1. Ta(CO)2(ads) → Ta(CO)(ads) + CO(ads) on TaSi2(10-12) with Si termination: RPBE//rev-vdW-DF2 (remark: the barrier may be too low, as DFT didn't follow the whole path) forward barrier E_a,fwd, referenced to the adsorbed reactant 0.62 eV
2. cleavage of the Zn–O bond of the Zn(OH)(H2O)2–OZn(OH)(H2O)2 cluster by HCl in aqueous solution (model of In, Ga, Zn or Sn oxide, e.g. IGZO or ITO), 3 further explicit waters, etchant at 1 mol/L, its parts already together, an alternative to the lowest path found, a path on which the metal first binds the new group: r²SCAN-D4/SMD//B3LYP-D4 (remark: this method missed its lab check; rough, as a constrained structure stands in for a saddle; the metal has fewer neighbors than in many solids, so may react far more easily than its film; the metal may hold too few waters; ωB97M-V's barriers on metals are below measured ones; forms with a further bridge, which can be much lower, were left out) Δ‡G at 25 °C (greatest increase from the reactants or any preceding local minimum) 54.9 kJ mol⁻¹